According to GFN1-xTB (tight binding), B3N2P (No. 44) has an electron band mass of 0.65 mₑ.
At the DFT (PBE) level, Li2SbNbO6 (No. 83) shows an electron band mass of 0.33 mₑ.
According to PBE+D3, In2SeS (No. 31) (biaxial ε∥ = +1.6%, (001) plane) has an electron band mass of 0.41 mₑ.
At the DFT (PBE) level, Pb2SeTe (No. 6) (biaxial ε∥ = -3%, (010) plane) (remark: doubtful: the gap is so narrow that the bands may be inverted) shows an electron band mass of 0.18 mₑ.
At the DFT (LDA) level, chalcopyrite CdSiAs2 (I-42d) shows an electron band mass of 0.05 mₑ.
According to r2SCAN+D3(BJ)-ATM, TaNbS5 (No. 1) has an electron band mass of 0.64 mₑ.
According to mBJ, LuGe2TaO6 (Fm-3m) has an electron band mass of 0.36 mₑ.
According to mBJ, Cs3KAg2Bi2 (Pm) has an electron band mass of 0.26 mₑ.
At the GLLB-SC level, Ba3ZrTi2O9 (No. 99) (under 15 GPa) shows an electron band mass of 0.79 mₑ.
According to DFT (LDA), SnGeO2 (P4/nmm) (+1.6% biaxial strain in the (001) plane) has an electron band mass of 0.24 mₑ.
According to DFT (PBE), BaAl2B2O7 (No. 155) has an electron band mass of 0.54 mₑ.
At the DFT (PBE) level, Zn2As3I (No. 15) shows an electron band mass of 0.24 mₑ.
At the mBJ level, InGaO3 (No. 12) (under 16 GPa) shows an electron band mass of 0.32 mₑ.
According to SCAN, GaBN2 (No. 156) has an electron band mass of 0.36 mₑ.
At the DFT (PBEsol) level, BaPbZr2O6 (No. 38) shows an electron band mass of 0.62 mₑ.
According to DFT (PBEsol), La2TaSbO8 (Cm) has an electron band mass of 1.47 mₑ.
At the r2SCAN+rVV10 level, Na3SbO4 (No. 218) (biaxial ε∥ = +2%, (111) plane) shows an electron band mass of 0.42 mₑ.
At the DFT (r2SCAN) level, Al3Sb2As (No. 156) shows an electron band mass of 0.12 mₑ.
At the DFT (PBE) level, GaInN2 (Pmc21) shows an electron band mass of 0.05 mₑ.
At the DFT (LDA) level, Pb6SeS2Te3 (No. 157) shows an electron band mass of 0.47 mₑ.
According to DFT (PBEsol), SnZnSSe (R3m) has an electron band mass of 0.39 mₑ.
At the DFT (PBE) level, Sc2MgCdIn2O8 (No. 6) shows an electron band mass of 0.35 mₑ.
At the DFT (LDA) level, Pb2LaNbO6 (No. 25) shows an electron band mass of 0.39 mₑ.
At the vdW-DF-C09 level, AlGaHfMoO8 (No. 8) (biaxial ε∥ = +1.2%, (010) plane) (remark: doubtful) shows an electron band mass of 2.19 mₑ.